{"compound": "wurtzite magnesium selenide", "space_group": "P6_3mc", "lab value": "MgSe (zinc blende, F-43m): band gap 4.05 eV (300 K)", "method": "DFT-LDA", "theoretical smallest direct gap [eV]": 2.533}
{"compound": "La2NiGa", "space_group": "P4/mmm", "method": "WC", "near-Fermi-level density of states (DOS, window half-width ≈ 0.2 eV) [states/eV per atom]": 0.815, "mean carrier speed at the Fermi energy [10⁵ m/s]": 3.566}
{"compound": "Ni5Pb", "space_group": "R32", "method": "DFT (PBEsol)", "ρ [g/cm^3]": 11.32, "average nearest-neighbor distance [angstrom]": 2.521, "cell parameter a [angstrom]": 4.471, "unit-cell edge length c [angstrom]": 12.72, "mean Ni-site bond distance (CN = 12) [angstrom]": 2.586}
{"compound": "CdCu2GeSSe3", "space_group": "Cm", "method": "DFT (PBEsol)", "E_form [eV per atom]": -0.35}
{"compound": "InAu5", "space_group": "P-62m", "method": "HSEsol", "theoretical electronic band gap [eV]": 0.00}
{"compound": "ZrIr2Co", "space_group": "C2/m", "method": "HSE06 hybrid DFT", "theoretical electronic band gap [eV]": 0.00}
{"compound": "Mg2SiGePSb3", "space_group": "P1", "method": "HSEsol", "electron band mass [m_0]": 0.38}
{"compound": "BiMgO3", "space_group": "R-3", "system": "(10-10)-plane biaxial strain: +2%", "method": "DFT (PBEsol)", "remark": "without LO-TO splitting", "maximum zone-center phonon frequency (no LO-TO splitting) [cm⁻¹]": 518}
{"compound": "Rb2ThAu2Te4", "space_group": "C2/m", "method": "DFT (PBEsol)", "lowest zone-center optical phonon frequency (negative if imaginary) [cm⁻¹]": 16.54}
{"compound": "Mo3ZrSe8", "space_group": "P-3m1", "system": "on the lattice of Hf3ZrSe8", "method": "r2SCAN meta-GGA", "magnetic moment [μ_B/atom]": 0.50}
{"compound": "Pt5Rh", "space_group": "C2/m", "system": "[100] axis strained uniaxially by +3.6%", "method": "r2SCAN meta-GGA", "near-Fermi-level density of states (DOS, window half-width ≈ 0.2 eV) [states/eV per atom]": 1.803, "strain energy [meV per atom]": 10.42, "longitudinal stress in uniaxial tension (+) or compression (−) [GPa]": 5.968}
{"compound": "PdRhTi4", "space_group": "P4/mmm", "method": "OFR2", "E_form [eV per atom]": -0.54}
{"compound": "Pt4RhFe", "space_group": "Amm2", "method": "MACE-MPA-0 (machine-learned potential)", "remark": "without LO-TO splitting", "maximum zone-center phonon frequency (no LO-TO splitting) [cm⁻¹]": 186}
{"compound": "AgCu", "space_group": "Pmmn", "method": "PET-OMAD-S (machine-learned potential)", "volume [A^3/atom]": 14.2}
{"compound": "Ga2CoNi", "space_group": "P4/mmm", "method": "PET-OMat-S (machine-learned potential)", "remark": "without LO-TO splitting", "maximum zone-center phonon frequency (no LO-TO splitting) [cm⁻¹]": 228}
{"compound": "Zn3CdTe4", "space_group": "R3m", "system": "[11-20] axis strained uniaxially by +3%", "method": "PBE0", "theoretical smallest direct gap [eV]": 2.455}
{"compound": "InGeTe2", "space_group": "R-3m", "system": "[1-100] axis strained uniaxially by -1%", "method": "DFT (PBEsol)", "volume [A^3/atom]": 27.3}
{"compound": "Al3Ga2N5", "space_group": "I4/mmm", "system": "2 GPa", "method": "DFT (PBEsol)", "volume [A^3/atom]": 8.7}
{"compound": "Al2MgSeS2Te", "space_group": "P1", "method": "r2SCAN meta-GGA", "ρ [g/cm^3]": 3.232, "average nearest-neighbor distance [angstrom]": 2.365, "cell parameter a [angstrom]": 5.691, "b [angstrom]": 5.927, "unit-cell edge length c [angstrom]": 6.575, "mean Al-site bond distance (CN = 4) [angstrom]": 2.386}
{"compound": "chalcopyrite CGSe", "system": "(110)-plane biaxial strain: +2.25%", "method": "DFT-LDA", "strain energy [meV per atom]": 9.091, "average in-plane normal stress (+ tensile, − compressive) [GPa]": 3.003}
{"compound": "PbSnGe2", "space_group": "Pmc2_1", "method": "PET-OMat-S (machine-learned potential)", "lowest zone-center optical phonon frequency (negative if imaginary) [cm⁻¹]": 22.46}
{"compound": "RhW4", "space_group": "I4/m", "method": "MS0", "volume [A^3/atom]": 15.4}
{"compound": "selenium(VI) oxide (SeO3)", "space_group": "P6_322", "method": "DFT (PBEsol)", "lowest zone-center optical phonon frequency (negative if imaginary) [cm⁻¹]": 164.5}
{"compound": "TiNbNi2Zn2", "space_group": "P-3m1", "method": "DFT-LDA", "near-Fermi-level density of states (DOS, window half-width ≈ 0.2 eV) [states/eV per atom]": 0.445}